DFT-PBEsol predicts that Mg2SnZn2Te5 (Imm2) (remark: without LO-TO splitting) has a highest phonon wavenumber at q = 0 (without LO–TO splitting) of 274 1/cm.

AM05 gives Pb3ZnSTe2Se (Pm) (+1.2% uniaxial strain along [001]) a theoretical band-gap energy of 0.72 eV.

optB86b-vdW gives PdSe2 (Pa-3) (+0.75% biaxial strain in the (001) plane) an E_strained − E_unstrained of 0.520 meV atom⁻¹ and a mean in-plane stress σ_∥ (positive = tensile) of 0.667 GPa.

hybrid DFT (HSE06) gives PuCl3 (P63/m) (+3% biaxial strain in the (0001) plane) a largest on-site spin moment of 4.774 Bohr magnetons.

DFT-PBEsol predicts that triclinic GaAlNb5Ta3Ge2 (P1) has an E_form of -0.33 eV atom⁻¹.

rSCAN gives cubic RhCr3 (Pm-3m) an average DOS within approximately ±0.2 eV of the Fermi level of 1.311 states/eV per atom and a ⟨v_F⟩ of 3.976 10⁵ m/s.

DFT (LDA) predicts that VFeCoGa (F-43m) (-1.6% biaxial strain in the (001) plane) has a theoretical band-gap energy of 0.00 eV.

DFT-PBEsol predicts that SiSn (P3m1) has a softest optical mode frequency at q = 0 (negative if unstable) of 39.64 1/cm.

DFT (r2SCAN) gives L12 Pt3V (+2% uniaxial strain along [111], other dimensions held) (remark: without LO-TO splitting) a highest phonon wavenumber at q = 0 (without LO–TO splitting) of 181 1/cm.

DFT (LDA) gives orthorhombic MgCaGe3 (Pmn21) a mean atomic volume of 23.8 Å³/atom.

DFT (r2SCAN) gives monoclinic Pb2HgI3Cl (Cm) a theoretical band-gap energy of 2.37 eV.

DFT-PBEsol gives orthorhombic Mo2WNbSe8 (Pmm2) (remark: doubtful: it includes the strain energy of another functional's geometry) an E_form of -0.69 eV atom⁻¹.

Measurements on CuGaSe2 (I-42d) find a formation enthalpy of -316.6 kJ/mol. hybrid DFT (HSE06) predicts that tetragonal CuGaSe2 (copper gallium selenide) (P-4m2) has an E_form of -0.62 eV atom⁻¹.

DFT (r2SCAN) gives Zr2AgSi (P4/mmm) (on the lattice of Zr2AgAl) a ρλ figure of merit for c-axis transport of 31.20 10⁻¹⁶ Ω m².

MACE-MPA-0 (machine-learned potential) gives BaAl2As2 (R-3m) a softest optical mode frequency at q = 0 (negative if unstable) of 88.14 1/cm.

hybrid DFT (HSE06) gives tetragonal CrTa2Ti (P4/mmm) a mean atomic volume of 16.2 Å³/atom.